First-principles data

Task: estimate the r2SCAN result for Li diffusing by the vacancy mechanism in hexagonal Ti₃SiC₂ (space group P6₃/mmc) (Si-site substitutional–vacancy pair, vacancy also on the Si site).
Answer: μ(Li) in the lowest-energy state 0 μB, relaxation volume in the lowest-energy state 4.3 Å^3, shortest Li-Ti distance in the lowest-energy state 2.76 Å and shortest Li-Si distance in the lowest-energy state 2.84 Å

Q: What does r2SCAN give for Li diffusing interstitially in hexagonal Ti₂AlC (space group P6₃/mmc)?
A: The Li magnetic moment at the saddle point is 0 μB, the relaxation volume ΔV_rel at the transition state is 10.4 Å^3, the minimum Li-Al distance at the transition state is 2.19 Å and the minimum Li-Ti distance at the transition state is 2.55 Å.